PbLa<sub>2</sub>SnO<sub>6</sub> [#146] | r²SCAN | CBM effective mass: 1.48 m0